The (10$\bar{1}$0) surface of trigonal La$_2$Fe$_3$ (space group P$\bar{3}$m1) (film 3.5 angstroms in thickness) was studied in PBEsol+SOC, where its surface energy γ equals 1.47 J m⁻².